Simulation summary

Crystal; Space group; Functional; Formation energy per atom [eV/atom]
BeZnS2; Pmn2_1; SevenNet-l3i5 (machine-learned potential); -0.9
TaMoInC; P-6m2; MS0; -0.2